| Crystal | Symmetry | Case | Theory | Remark | Result |
|---|---|---|---|---|---|
| CdMgTe<sub>2</sub> | C2/m, #12 | (010) surface plane, thickness t = 6.3 Å | DFT-LDA | doubtful | density of states N(E) averaged over approximately E<sub>F</sub> ± 0.2 eV 0.304 states/eV per atom |
| HfNiGe | Pnma | (100) surface, 12.9 Å film | r2SCAN+rVV10 | - | density of states N(E) averaged over approximately E<sub>F</sub> ± 0.2 eV 0.415 states/eV per atom |
| MgPdAuZn | F-43m | - | HSEsol | - | density of states N(E) averaged over approximately E<sub>F</sub> ± 0.2 eV 0.265 states/eV per atom; average Fermi velocity 13.22 10⁵ m/s |
| InBa<sub>2</sub>O<sub>4</sub> | I4/mmm, #139 | - | DFT-LDA | - | density of states N(E) averaged over approximately E<sub>F</sub> ± 0.2 eV 1.163 states/eV per atom; modulus of rigidity (Hill average) 47.01 GPa; E<sub>Hill</sub> 122.1 GPa; elastic tensor component C<sub>11</sub> 179.2 GPa; elastic tensor component C<sub>12</sub> 51.51 GPa; elastic tensor component C<sub>13</sub> 65.61 GPa |
| CaNiSiGe2 | I4mm | - | DFT (PBEsol) | - | density of states N(E) averaged over approximately E<sub>F</sub> ± 0.2 eV 0.317 states/eV per atom; modulus of rigidity (Hill average) 42.64 GPa; E<sub>Hill</sub> 111.2 GPa; elastic tensor component C<sub>11</sub> 137.4 GPa; elastic tensor component C<sub>12</sub> 68.16 GPa; elastic tensor component C<sub>13</sub> 72.16 GPa |
| VPd2Au2 | I4/mmm | (110) surface, 5.9 Å film | DFT (PBEsol) | - | density of states N(E) averaged over approximately E<sub>F</sub> ± 0.2 eV 0.917 states/eV per atom |
| SnAg<sub>8</sub> | I4/mmm, #139 | (001) surface plane, thickness t = 4.1 Å | hybrid DFT (HSE06) | doubtful | density of states N(E) averaged over approximately E<sub>F</sub> ± 0.2 eV 0.306 states/eV per atom |
| Pt<sub>2</sub>HfScSr | - | slab model of the (100) surface, ca. 9 Å thick | DFT (r2SCAN) | - | density of states N(E) averaged over approximately E<sub>F</sub> ± 0.2 eV 1.047 states/eV per atom |
| MgSc4Al5 | P4/mmm | (101) surface, 6.2 Å film | HSEsol | - | density of states N(E) averaged over approximately E<sub>F</sub> ± 0.2 eV 0.566 states/eV per atom |
| PtCo<sub>4</sub>Fe | - | slab model of the (10-10) surface, ca. 10 Å thick | hybrid DFT (HSE06) | - | density of states N(E) averaged over approximately E<sub>F</sub> ± 0.2 eV 0.307 states/eV per atom; spin polarization ratio near the Fermi energy -31.26 %; maximum site-projected spin moment 3.354 Bohr magnetons |
| NiPt<sub>2</sub>Co | R-3m, #166 | (11-20) surface plane, thickness t = 6.7 Å | HISS | - | density of states N(E) averaged over approximately E<sub>F</sub> ± 0.2 eV 0.228 states/eV per atom; spin polarization ratio near the Fermi energy 25.15 %; maximum site-projected spin moment 2.506 Bohr magnetons |
| Mn<sub>2</sub>Ge | P6<sub>3</sub>/mmc, #194 | (10-10) surface plane, thickness t = 7.1 Å | DFT (PBEsol) | - | density of states N(E) averaged over approximately E<sub>F</sub> ± 0.2 eV 0.910 states/eV per atom; spin polarization ratio near the Fermi energy -16.03 %; maximum site-projected spin moment 3.555 Bohr magnetons |